{"formula": "zincblende indium(III) phosphide", "case": "tungsten-for-indium substitution, Δμ at the growth limit of lowest defect ΔH_f", "xc": "r2SCAN+rVV10 with HSE06 band edges", "E_form at the VBM (q = +3) [eV]": 1.98, "E_form at the VBM (q = +2) [eV]": 1.84, "E_form at the VBM (q = +1) [eV]": 1.86, "E_form at the VBM (q = 0) [eV]": 3.00, "E_form at the VBM (q = -1) [eV]": 4.47, "E_form at the VBM (q = -2) [eV]": 6.52}
{"formula": "magnesium zinc selenide MgZnSe2", "sg": "Pmn2_1, orthorhombic", "case": "lithium-for-magnesium substitution, Δμ at the growth limit of lowest defect ΔH_f", "xc": "r2SCAN+rVV10 with HSE06 band edges", "remark": "further charges may be stable", "E_form at the VBM (q = 0) [eV]": 1.01, "E_form at the VBM (q = -1) [eV]": 1.58}
{"formula": "2H-SnS2", "sg": "P-3m1", "case": "interstitial S, in the growth that favours it most", "xc": "r2SCAN+rVV10 with HSE06 band edges", "E_form at the VBM (q = +4) [eV]": -1.27, "E_form at the VBM (q = +3) [eV]": -0.96, "E_form at the VBM (q = +2) [eV]": -0.50, "E_form at the VBM (q = +1) [eV]": 0.43, "E_form at the VBM (q = 0) [eV]": 1.38}
{"formula": "barium copper germanide BaCu9Ge4", "sg": "I4/mcm, tetragonal", "case": "(1 1 0) face, outermost layer Ba, subsurface CuGe and, on the other side, outermost layer CuGe, subsurface 2 Cu", "xc": "r2SCAN", "average surface energy [J m-2]": 1.22, "mean tensile surface stress τ (in-plane average) [N/m]": 1.0}
{"formula": "zincblende gallium(III) phosphide", "case": "magnesium-for-gallium substitution next to a vacancy on the phosphorus sublattice", "xc": "HSE06", "remark": "v_P can rearrange into a lower defect", "pairing energy for Fermi energy at the valence band edge (positive means attraction) [eV]": 1.31, "pairing energy for Fermi energy at mid-gap (positive means attraction) [eV]": 1.05, "pairing energy for neutral pair from neutral constituents (positive means attraction) [eV]": 2.35}
{"formula": "W2MoSe6", "sg": "P-6m2", "case": "interstitial H, in the growth that favours it most", "xc": "r2SCAN+rVV10 with HSE06 band edges", "E_form (E_F at midgap) [eV]": 1.66}
{"formula": "pavonite (Bi3AgS5)", "case": "(1 1 -1) face, outermost layer S, subsurface BiS, from the bulk band edges", "xc": "HSE06", "ionization potential [eV]": 5.2}
{"formula": "Ni2Ga3", "sg": "P-3m1", "case": "(0001) surface, ending in Ga over Ni", "xc": "r2SCAN", "isotropic surface stress f (tensile positive) [N/m]": 2.4}
{"formula": "ZrTa4Nb5", "sg": "P4/mmm", "case": "(001) surface, ending in Nb over Ta", "xc": "r2SCAN", "electron work function [eV]": 3.6}
{"formula": "ZnGa2O4", "sg": "Imma", "case": "Zn migration by the vacancy mechanism, charge: 2, path: the easiest", "xc": "HSE06 on a learned potential's paths", "migration energy barrier [eV]": 0.45}
{"formula": "(1 0 0)-oriented SbAsTe3 surface", "sg": "C2/m, monoclinic", "case": "outermost layer Te, subsurface AsTe, from the bulk band edges", "xc": "HSE06", "ionization potential [eV]": 4.8}
{"formula": "M'-type lutetium tantalate", "case": "zirconium-for-lutetium substitution", "xc": "r2SCAN with HSE06 band edges", "zero-phonon line (ZPL) for hole capture at q = 0 [eV]": 4.81, "relaxation energy for hole capture in charge state 0 [eV]": 0.84, "average phonon energy for hole capture in charge state 0 [meV]": 79, "lower-bound Huang-Rhys factor for capture of a hole by the defect with charge 0": 10.7, "classical barrier height E_b for nonradiative h⁺ capture at q = 0 [eV]": 4.65, "E_em (radiative h⁺ capture, initial charge 0) [eV]": 3.96}